Relaxed structures from a DFT study of an As vacancy near the interface of pseudomorphic In0.5Ga0.5P on GaAs(001)

They can include metastable forms and reference structures, such as a clean host or a free molecule. Learned potentials proposed many of the starting structures, and made any amorphous part.

A periodic cell (As95Ga152In40P96, charge +1), relaxed in HSE06:
383
Lattice="11.3359 11.3359 0 -11.3359 11.3359 0 0 0 33.8213" pbc="T T T"
Ga -0.001 0.007 0.642
Ga -2.835 2.841 0.612
Ga 2.834 2.841 0.611
Ga -5.671 5.676 0.647
Ga -0.001 5.675 0.645
Ga 5.67 5.677 0.647
Ga -8.503 8.509 0.611
Ga -2.836 8.51 0.616
Ga 2.835 8.511 0.617
Ga 8.503 8.51 0.612
Ga -5.669 11.343 0.644
Ga 5.668 11.344 0.646
Ga -2.833 14.179 0.615
Ga 2.833 14.18 0.617
Ga 0 17.013 0.645
Ga 0 11.349 0.655
As 1.404 1.447 2.047
As -1.409 4.239 2.05
As -7.076 9.907 2.049
As -4.263 12.783 2.05
As -7.075 15.575 2.049
As -1.407 21.244 2.049
As -4.266 7.117 2.054
As 1.405 7.115 2.051
As 7.076 7.117 2.053
As -1.41 9.909 2.056
As 4.263 9.909 2.055
As 1.406 12.791 2.063
As 7.072 12.784 2.051
As -1.406 15.579 2.053
As 4.258 15.578 2.055
As 1.404 18.453 2.05
Ga -2.837 5.677 3.444
Ga 2.835 5.679 3.442
Ga -8.505 11.346 3.442
Ga -2.839 11.349 3.45
Ga 8.502 11.348 3.443
Ga -2.828 17.02 3.448
Ga 2.831 17.02 3.45
Ga -0.002 2.844 3.483
Ga -5.674 8.514 3.49
Ga -0.001 8.512 3.487
Ga 5.675 8.517 3.49
Ga 2.839 11.351 3.45
Ga -5.667 14.182 3.485
Ga 0 14.195 3.499
Ga 5.667 14.181 3.487
Ga 0.001 19.852 3.485
As -1.425 1.424 4.886
As -4.251 4.272 4.889
As 1.42 4.27 4.884
As -1.426 7.088 4.887
As 4.248 7.09 4.885
As -9.916 9.942 4.888
As -4.256 9.942 4.894
As 1.421 9.939 4.886
As 7.096 9.943 4.894
As -7.092 12.758 4.884
As -1.422 12.759 4.89
As 4.25 12.76 4.896
As -4.243 15.607 4.885
As 1.416 15.63 4.907
As -1.418 18.434 4.894
As 4.237 18.432 4.895
Ga -0.003 0.016 6.303
Ga -2.839 2.846 6.302
Ga 2.832 2.846 6.295
Ga -5.676 5.682 6.305
Ga -0.004 5.676 6.301
Ga 5.678 5.687 6.299
Ga -8.511 8.521 6.314
Ga -2.84 8.514 6.301
Ga 2.841 8.52 6.297
Ga 8.513 8.525 6.313
Ga 0 11.348 6.306
Ga -5.682 11.351 6.313
Ga 5.68 11.355 6.316
Ga -2.827 14.192 6.301
Ga 2.829 14.188 6.301
Ga 0.006 17.055 6.338
As 1.414 1.435 7.723
As -1.425 4.265 7.725
As 4.256 4.263 7.716
As -4.262 7.104 7.724
As 1.411 7.105 7.714
As 7.091 7.104 7.725
As -7.104 9.941 7.744
As -1.418 9.925 7.723
As 4.256 9.932 7.725
As 9.927 9.948 7.745
As -4.244 12.763 7.721
As 1.418 12.765 7.722
As 7.096 12.773 7.746
As -1.409 15.606 7.729
As 4.238 15.607 7.724
As 1.403 18.498 7.784
Ga -0.031 2.821 9.13
Ga -2.851 5.68 9.139
Ga 2.852 5.705 9.114
Ga -5.683 8.514 9.142
Ga -0.003 8.511 9.143
Ga 5.679 8.523 9.138
Ga -2.828 11.345 9.142
Ga 2.833 11.346 9.14
Ga -5.638 14.205 9.122
Ga 0.006 14.182 9.138
Ga 5.649 14.184 9.135
Ga -2.814 17.038 9.139
Ga 2.823 17.03 9.145
Ga -8.552 11.335 9.164
Ga 8.522 11.356 9.175
Ga 0.01 19.954 9.24
As 1.373 4.291 10.526
As -7.057 12.734 10.544
As 7.044 15.616 10.548
As -1.402 1.448 10.619
As -7.11 7.122 10.57
As -1.422 7.089 10.556
As 4.259 7.103 10.559
As -4.251 9.921 10.559
As 1.417 9.921 10.558
As 7.086 9.937 10.569
As -1.405 12.759 10.556
As 4.247 12.762 10.561
As -4.228 15.604 10.559
As 1.416 15.597 10.562
As -1.403 18.455 10.577
As -9.979 10.114 10.744
Ga 3.059 3.088 11.739
Ga -0.031 5.68 12.002
Ga 5.709 5.709 11.959
Ga -2.833 8.503 11.981
Ga 2.831 8.509 11.98
Ga 8.53 8.55 11.981
Ga 0.005 11.339 11.977
Ga 5.663 11.349 11.984
Ga -5.623 11.354 11.993
Ga -2.806 14.184 11.971
Ga 2.829 14.175 11.979
Ga 8.46 14.207 11.954
Ga 0.003 17.014 11.978
Ga 5.638 17.023 11.979
Ga 2.781 19.871 11.967
Ga 0.056 0.375 12.339
As -1.4 4.196 13.383
As 4.282 4.287 13.426
As -4.224 7.049 13.39
As 1.423 7.072 13.391
As -7.055 9.9 13.37
As -1.413 9.92 13.393
As 4.241 9.928 13.396
As 9.935 9.99 13.416
As -4.201 12.745 13.397
As 1.424 12.745 13.398
As 7.093 12.745 13.398
As -1.412 15.602 13.402
As 4.24 15.595 13.399
As -4.222 18.442 13.403
As 1.423 18.417 13.403
Ga 0.063 2.465 14.437
Ga -2.808 5.621 14.836
Ga -5.628 8.461 14.814
Ga 0.003 8.492 14.794
Ga 5.642 8.485 14.793
Ga -2.807 11.322 14.847
Ga 2.829 11.331 14.84
Ga -5.623 14.152 14.778
Ga 0.005 14.167 14.796
Ga 5.662 14.157 14.788
Ga -2.831 17.004 14.836
Ga 2.831 16.997 14.839
Ga -0.029 19.827 14.771
Ga 2.781 5.635 14.851
Ga 8.463 11.302 14.867
Ga -8.262 11.074 15.09
As 1.349 4.042 16.054
As -1.387 1.412 16.171
As -7.067 7.089 16.235
As -1.395 7.075 16.216
As 4.239 7.072 16.219
As -4.239 9.879 16.234
As 1.405 9.886 16.23
As 7.037 9.868 16.244
As -7.044 12.793 16.249
As -1.396 12.769 16.237
As 4.257 12.767 16.232
As 7.075 15.546 16.223
As -4.26 15.562 16.233
As 1.407 15.561 16.236
As -1.411 18.44 16.237
As 1.368 21.191 16.265
Ga 0.006 5.558 17.541
Ga -2.814 2.814 17.633
Ga 2.784 2.832 17.644
Ga 5.653 5.655 17.633
Ga 0.006 11.323 17.639
Ga 5.651 11.322 17.641
Ga 11.308 11.348 17.644
Ga -0.002 16.995 17.635
Ga 5.679 16.983 17.639
Ga -2.814 8.47 17.671
Ga 2.824 8.475 17.661
Ga 8.486 8.49 17.671
Ga -5.637 11.301 17.658
Ga -2.828 14.161 17.667
Ga 2.834 14.16 17.67
Ga 2.854 19.801 17.697
P -1.466 4.302 18.938
P 4.175 4.308 18.938
P 1.462 6.928 18.901
P 7.154 12.652 18.939
P -4.187 6.984 18.96
P -7.135 9.988 18.97
P -1.466 9.982 18.958
P 4.181 9.98 18.959
P 9.856 9.988 18.959
P -9.865 12.652 18.959
P -4.188 12.661 18.966
P 1.474 12.659 18.963
P -1.475 15.663 18.962
P 4.199 15.657 18.962
P -4.206 18.32 18.961
P 1.471 18.322 18.971
In 0.009 8.45 20.335
In -0.003 2.817 20.371
Ga -2.822 5.645 20.39
Ga 2.824 5.646 20.386
In -5.657 8.481 20.377
In 5.66 8.489 20.37
Ga -8.503 11.325 20.407
Ga -2.826 11.315 20.403
Ga 2.829 11.317 20.401
Ga 8.497 11.324 20.399
In 5.68 14.15 20.358
In -5.682 14.157 20.362
In 0 14.159 20.369
Ga -2.841 16.992 20.402
Ga 2.841 16.987 20.407
In -0.004 19.83 20.374
P -4.119 4.216 21.789
P 1.54 4.217 21.795
P -1.538 7.083 21.788
P 4.115 7.083 21.786
P -9.795 9.889 21.799
P -4.122 9.888 21.799
P 1.534 9.866 21.777
P 7.206 9.888 21.794
P -7.213 12.76 21.8
P -1.542 12.759 21.794
P 4.129 12.757 21.788
P 9.791 12.756 21.797
P -4.135 15.553 21.791
P 1.542 15.557 21.797
P -1.547 18.428 21.796
P 4.128 18.428 21.8
In 0.001 5.654 23.199
Ga -2.828 8.486 23.228
Ga 2.83 8.485 23.225
In -5.667 11.325 23.2
In 0.001 11.312 23.185
In 5.666 11.325 23.198
Ga -8.505 14.161 23.235
Ga -2.838 14.158 23.228
Ga 2.838 14.156 23.226
Ga 8.503 14.158 23.233
In -5.674 16.993 23.194
In -0.001 16.995 23.197
In 5.675 16.988 23.195
Ga -2.837 19.829 23.232
Ga 2.836 19.828 23.235
In -0.001 22.662 23.202
P -1.53 4.246 24.632
P 4.136 4.248 24.632
P -4.136 7.069 24.628
P 1.527 7.069 24.631
P -7.197 9.916 24.633
P -1.529 9.913 24.628
P 4.134 9.912 24.624
P 9.803 9.915 24.632
P -9.808 12.74 24.634
P -4.14 12.739 24.631
P 1.528 12.732 24.619
P 7.195 12.739 24.63
P -1.533 15.583 24.626
P 4.139 15.582 24.627
P -4.144 18.406 24.627
P 1.528 18.408 24.63
In -5.665 8.494 26.049
In 5.665 8.495 26.048
Ga -2.832 11.328 26.048
Ga 2.832 11.327 26.045
In 0.001 14.159 26.04
Ga -2.836 16.997 26.047
Ga 2.835 16.996 26.047
In 0 2.828 26.054
Ga -2.833 5.661 26.051
Ga 2.833 5.662 26.052
In 0.001 8.495 26.05
Ga -8.501 11.33 26.052
Ga 8.5 11.33 26.051
In -5.668 14.164 26.051
In 5.668 14.163 26.05
In 0 19.832 26.051
P -4.14 4.252 27.466
P 1.528 4.253 27.469
P -1.53 7.075 27.467
P 4.136 7.076 27.467
P -9.808 9.921 27.466
P -4.138 9.92 27.465
P 1.528 9.921 27.465
P 7.193 9.92 27.465
P -7.198 12.744 27.468
P -1.529 12.743 27.463
P 4.135 12.741 27.463
P 9.804 12.743 27.468
P -4.14 15.589 27.465
P 1.527 15.585 27.46
P -1.532 18.41 27.464
P 4.138 18.41 27.464
In 0 -0.002 28.903
Ga 2.835 2.833 28.869
In -5.668 5.666 28.903
In 0 5.668 28.906
In 5.668 5.667 28.902
Ga -8.501 8.499 28.866
Ga -2.833 8.501 28.869
Ga 2.833 8.501 28.869
Ga 8.501 8.5 28.866
In -5.666 11.334 28.903
In 0 11.335 28.902
In 5.666 11.334 28.902
Ga -2.832 14.168 28.866
Ga 2.833 14.167 28.865
Ga 8.501 14.169 28.869
In 0 17 28.898
P -1.545 4.233 30.303
P 4.125 4.234 30.302
P -4.127 7.105 30.301
P 1.541 7.107 30.304
P -7.211 9.9 30.3
P -1.543 9.902 30.303
P 4.123 9.902 30.303
P 9.791 9.9 30.3
P -9.795 12.773 30.301
P -4.125 12.773 30.301
P 1.541 12.773 30.301
P 7.207 12.773 30.301
P -1.543 15.568 30.3
P 4.123 15.568 30.299
P -4.127 18.441 30.301
P 1.541 18.439 30.298
In 0 2.837 31.731
Ga -2.835 5.672 31.701
Ga 2.835 5.672 31.701
In -5.667 8.505 31.732
In 0.001 8.508 31.736
In 5.668 8.506 31.732
Ga -8.501 11.339 31.698
Ga -2.832 11.34 31.702
Ga 2.833 11.341 31.703
Ga 8.501 11.339 31.699
In -5.666 14.174 31.732
In 0.001 14.174 31.732
In 5.666 14.174 31.732
Ga -2.833 17.007 31.699
Ga 2.833 17.006 31.698
In 0 19.84 31.729
P -4.198 4.341 33.141
P 1.472 4.34 33.139
P -1.476 7.008 33.142
P 4.194 7.008 33.142
P -9.864 10.007 33.137
P -4.195 10.008 33.14
P 1.472 10.012 33.147
P 7.14 10.008 33.14
P -7.142 12.675 33.138
P -1.473 12.676 33.143
P 4.192 12.677 33.142
P 9.86 12.675 33.138
P -4.194 15.677 33.14
P 1.472 15.676 33.14
P -1.474 18.343 33.138
P 4.193 18.343 33.139

A periodic cell (As95Ga152In40P96, net moment 1 μB), relaxed in HSE06:
383
Lattice="11.3359 11.3359 0 -11.3359 11.3359 0 0 0 33.8213" pbc="T T T"
Ga 0 0.007 0.647
Ga -2.835 2.84 0.617
Ga 2.834 2.841 0.617
Ga 0 5.675 0.649
Ga -8.503 8.509 0.616
Ga -2.836 8.51 0.62
Ga 2.836 8.51 0.621
Ga 8.503 8.509 0.617
Ga -5.669 11.343 0.649
Ga 5.669 11.343 0.65
Ga -2.834 14.179 0.62
Ga 2.833 14.179 0.62
Ga 0 17.013 0.649
Ga -5.67 5.676 0.651
Ga 5.67 5.676 0.652
Ga 0 11.349 0.658
As 1.404 1.447 2.052
As -1.408 4.238 2.053
As -4.267 7.116 2.057
As 1.405 7.114 2.054
As 7.076 7.117 2.056
As -7.078 9.908 2.052
As -1.41 9.909 2.057
As 4.264 9.908 2.057
As -4.264 12.784 2.053
As 1.406 12.791 2.064
As 7.073 12.783 2.054
As -7.074 15.574 2.053
As -1.407 15.579 2.055
As 4.258 15.578 2.058
As 1.403 18.454 2.054
As -1.407 21.244 2.053
Ga 0 2.845 3.492
Ga -2.836 5.678 3.45
Ga 2.834 5.676 3.452
Ga -5.674 8.515 3.495
Ga -0.001 8.512 3.491
Ga 5.674 8.515 3.498
Ga -8.504 11.347 3.451
Ga -2.839 11.349 3.454
Ga 2.838 11.348 3.455
Ga 8.504 11.348 3.452
Ga -5.668 14.18 3.493
Ga 0 14.195 3.503
Ga 5.667 14.181 3.492
Ga -2.83 17.019 3.457
Ga 2.831 17.02 3.455
Ga 0.002 19.854 3.494
As -1.422 1.423 4.893
As -4.25 4.271 4.892
As 1.422 4.269 4.892
As -1.425 7.088 4.889
As 4.249 7.087 4.891
As -9.917 9.945 4.896
As -4.257 9.944 4.896
As 1.424 9.935 4.89
As 7.096 9.942 4.899
As -7.093 12.758 4.892
As -1.421 12.759 4.891
As 4.249 12.76 4.897
As -4.244 15.607 4.891
As 1.414 15.632 4.91
As -1.419 18.435 4.899
As 4.235 18.434 4.898
Ga 0.006 0.026 6.322
Ga -2.835 2.848 6.311
Ga 2.83 2.843 6.316
Ga -5.676 5.683 6.308
Ga -0.002 5.68 6.311
Ga 5.672 5.68 6.313
Ga -8.509 8.526 6.325
Ga -2.84 8.515 6.303
Ga 2.836 8.509 6.309
Ga 8.513 8.524 6.324
Ga 0.001 11.346 6.307
Ga -5.68 11.354 6.324
Ga 5.678 11.353 6.322
Ga -2.83 14.186 6.309
Ga 2.828 14.188 6.305
Ga 0.005 17.059 6.349
As 1.416 1.437 7.747
As -1.42 4.266 7.728
As 4.257 4.259 7.728
As -4.263 7.105 7.724
As 1.422 7.089 7.729
As 7.09 7.102 7.73
As -1.415 9.924 7.721
As 4.255 9.927 7.727
As 9.928 9.95 7.75
As -4.249 12.769 7.731
As 1.418 12.764 7.724
As 7.094 12.772 7.747
As -1.41 15.606 7.731
As 4.235 15.61 7.725
As -7.107 9.947 7.751
As 1.399 18.506 7.793
Ga -2.847 5.683 9.138
Ga -5.681 8.521 9.142
Ga 0 8.504 9.138
Ga 5.672 8.514 9.149
Ga -2.829 11.344 9.138
Ga 2.832 11.341 9.144
Ga 0.004 14.182 9.142
Ga 5.647 14.186 9.136
Ga -2.817 17.033 9.149
Ga 2.823 17.036 9.148
Ga -0.005 2.861 9.16
Ga 2.839 5.663 9.157
Ga -8.519 11.359 9.201
Ga 8.522 11.358 9.181
Ga -5.663 14.189 9.155
Ga 0.014 19.972 9.261
As 7.04 15.621 10.545
As -1.405 1.462 10.606
As 1.437 4.231 10.584
As -7.114 7.132 10.572
As -1.416 7.086 10.555
As 4.259 7.091 10.562
As -4.245 9.921 10.558
As 1.418 9.915 10.559
As 7.085 9.933 10.57
As -7.09 12.787 10.584
As -1.408 12.759 10.557
As 4.247 12.76 10.562
As -4.233 15.603 10.561
As 1.415 15.599 10.562
As -1.405 18.458 10.578
As -9.987 10.143 10.763
Ga -2.876 2.875 11.949
Ga -0.004 5.651 11.959
Ga -2.827 8.501 11.974
Ga 2.829 8.492 11.982
Ga 8.518 8.539 11.991
Ga 0.005 11.335 11.973
Ga 5.664 11.345 11.986
Ga -5.64 11.376 11.951
Ga -2.817 14.182 11.973
Ga 2.829 14.175 11.978
Ga -5.654 17.012 11.975
Ga 0 17.017 11.979
Ga 5.636 17.03 11.975
Ga 2.774 19.889 11.967
Ga -8.582 14.081 12.093
Ga 0.016 0.419 12.374
As -1.396 4.204 13.366
As -4.22 7.049 13.387
As 1.426 7.049 13.388
As -7.041 9.906 13.357
As -1.411 9.918 13.392
As 4.24 9.921 13.394
As 9.921 9.979 13.413
As -4.217 12.746 13.394
As 1.424 12.743 13.396
As 7.096 12.743 13.397
As -7.083 15.586 13.376
As -1.414 15.602 13.4
As 4.241 15.596 13.397
As -4.233 18.429 13.398
As 1.423 18.422 13.401
Ga 0.044 2.427 14.374
Ga -2.801 5.616 14.825
Ga 2.813 5.6 14.827
Ga -5.626 8.468 14.803
Ga 0.011 8.479 14.778
Ga 5.641 8.475 14.79
Ga -2.813 11.329 14.832
Ga 2.831 11.326 14.835
Ga -5.638 14.191 14.755
Ga 0.004 14.168 14.791
Ga 5.665 14.156 14.783
Ga -2.832 17.01 14.834
Ga 2.831 17.001 14.833
Ga -0.028 19.835 14.768
Ga 8.464 11.296 14.872
Ga -8.247 11.11 15.055
As 1.343 4.022 16.024
As -1.391 1.417 16.17
As -7.065 7.094 16.228
As -1.39 7.071 16.209
As 4.234 7.066 16.214
As -4.235 9.881 16.229
As 1.405 9.88 16.224
As 7.03 9.865 16.245
As -7.027 12.805 16.244
As -1.396 12.768 16.232
As 4.257 12.766 16.229
As 7.077 15.546 16.219
As -4.254 15.564 16.231
As 1.407 15.563 16.233
As -1.406 18.443 16.236
As 1.378 21.216 16.24
Ga 0.014 5.542 17.518
Ga 2.78 2.832 17.623
Ga 5.655 5.656 17.624
Ga -5.633 11.307 17.647
Ga 0.007 11.32 17.629
Ga 5.648 11.319 17.638
Ga 11.308 11.351 17.632
Ga 8.519 14.144 17.63
Ga 0 16.999 17.631
Ga 5.68 16.984 17.629
Ga -8.482 8.48 17.678
Ga -2.81 8.468 17.659
Ga 2.825 8.468 17.652
Ga 8.486 8.49 17.666
Ga -2.826 14.164 17.66
Ga 2.835 14.16 17.664
P -1.466 4.301 18.931
P 4.174 4.306 18.929
P 1.461 6.92 18.892
P 7.149 12.65 18.94
P -4.185 6.984 18.954
P -7.132 9.993 18.963
P -1.464 9.98 18.953
P 4.177 9.978 18.958
P 9.859 9.988 18.955
P -9.864 12.652 18.952
P -4.182 12.661 18.963
P 1.474 12.657 18.959
P -1.471 15.664 18.961
P 4.2 15.659 18.957
P -4.205 18.319 18.959
P 1.476 18.33 18.962
In 0.011 8.444 20.323
In -0.002 2.816 20.361
Ga -2.819 5.644 20.381
Ga 2.825 5.643 20.375
In -5.656 8.483 20.366
In 5.66 8.488 20.363
Ga -8.503 11.327 20.398
Ga -2.823 11.314 20.397
Ga 2.828 11.315 20.396
Ga 8.498 11.323 20.393
In 5.678 14.15 20.354
In -5.682 14.157 20.351
In 0.002 14.159 20.363
Ga -2.84 16.992 20.397
Ga 2.843 16.992 20.397
In -0.003 19.83 20.367
P -4.119 4.216 21.785
P 1.54 4.216 21.79
P -1.537 7.083 21.784
P 4.114 7.082 21.782
P -9.793 9.89 21.796
P -4.121 9.888 21.795
P 1.533 9.863 21.773
P 7.206 9.887 21.791
P -7.211 12.76 21.795
P -1.54 12.759 21.793
P 4.127 12.757 21.786
P 9.792 12.757 21.794
P -4.135 15.552 21.787
P 1.545 15.56 21.793
P -1.545 18.429 21.794
P 4.131 18.43 21.796
In 0.002 5.653 23.192
Ga -2.827 8.485 23.223
Ga 2.83 8.484 23.22
In -5.666 11.325 23.193
In 0.002 11.31 23.18
In 5.667 11.325 23.192
Ga -8.504 14.16 23.229
Ga -2.838 14.158 23.223
Ga 2.838 14.158 23.222
Ga 8.503 14.158 23.227
In -5.674 16.992 23.188
In 0 16.995 23.192
In 5.676 16.989 23.189
Ga -2.837 19.829 23.227
Ga 2.837 19.829 23.23
In 0 22.662 23.196
P -1.53 4.246 24.63
P 4.136 4.248 24.63
P -4.135 7.069 24.626
P 1.528 7.068 24.628
P -7.196 9.917 24.63
P -1.529 9.912 24.626
P 4.134 9.911 24.622
P 9.804 9.915 24.629
P -9.808 12.739 24.631
P -4.139 12.739 24.629
P 1.528 12.732 24.616
P 7.196 12.738 24.628
P -1.533 15.583 24.623
P 4.141 15.583 24.625
P -4.144 18.405 24.624
P 1.529 18.408 24.628
Ga -2.832 5.661 26.048
Ga 2.833 5.661 26.049
In -5.664 8.494 26.046
In 0.001 8.494 26.048
In 5.666 8.495 26.044
Ga -8.501 11.33 26.049
Ga -2.833 11.327 26.045
Ga 2.833 11.327 26.042
Ga 8.501 11.33 26.048
In -5.668 14.163 26.047
In 0.001 14.158 26.038
In 5.669 14.163 26.047
Ga -2.836 16.997 26.044
Ga 2.836 16.996 26.044
In 0 19.831 26.047
In 0 2.828 26.05
P -4.14 4.252 27.465
P 1.528 4.253 27.468
P -1.53 7.075 27.467
P 4.137 7.076 27.466
P -9.808 9.92 27.465
P -4.138 9.92 27.465
P 1.528 9.92 27.464
P 7.194 9.919 27.463
P -7.198 12.744 27.467
P -1.529 12.742 27.462
P 4.136 12.741 27.462
P 9.804 12.743 27.466
P -4.14 15.588 27.464
P 1.528 15.585 27.458
P -1.532 18.41 27.462
P 4.139 18.41 27.463
In 0 -0.002 28.902
Ga -2.834 2.832 28.868
Ga 2.834 2.833 28.869
In -5.668 5.666 28.902
In 0 5.667 28.905
In 5.668 5.666 28.902
Ga -8.501 8.499 28.866
Ga -2.833 8.5 28.869
Ga 2.834 8.501 28.868
Ga 8.501 8.499 28.865
In -5.666 11.334 28.902
In 0.001 11.334 28.902
In 5.667 11.334 28.901
Ga -2.833 14.168 28.865
Ga 2.833 14.167 28.864
In 0 16.999 28.897
P -1.544 4.233 30.303
P 4.125 4.233 30.302
P -4.127 7.105 30.302
P 1.541 7.107 30.304
P -7.211 9.9 30.3
P -1.542 9.901 30.303
P 4.123 9.901 30.303
P 9.791 9.9 30.299
P -9.795 12.773 30.301
P -4.125 12.773 30.301
P 1.541 12.773 30.301
P 7.207 12.772 30.301
P -1.543 15.568 30.3
P 4.123 15.567 30.299
P -4.127 18.441 30.301
P 1.541 18.439 30.297
In 0 2.837 31.734
Ga -2.835 5.671 31.703
Ga 2.835 5.672 31.703
In -5.668 8.505 31.734
In 0.001 8.508 31.739
In 5.668 8.505 31.734
Ga -8.502 11.338 31.7
Ga -2.833 11.34 31.703
Ga 2.833 11.34 31.704
Ga 8.501 11.338 31.701
In -5.666 14.174 31.734
In 0.001 14.174 31.734
In 5.667 14.173 31.734
Ga -2.833 17.007 31.701
Ga 2.833 17.006 31.7
In 0 19.84 31.731
P -4.197 4.34 33.142
P 1.473 4.34 33.141
P -1.476 7.007 33.143
P 4.195 7.008 33.143
P -9.864 10.007 33.138
P -4.196 10.008 33.141
P 1.472 10.011 33.148
P 7.141 10.008 33.141
P -7.142 12.674 33.139
P -1.474 12.676 33.144
P 4.193 12.676 33.144
P 9.861 12.674 33.14
P -4.194 15.677 33.142
P 1.472 15.676 33.141
P -1.474 18.343 33.139
P 4.192 18.342 33.14
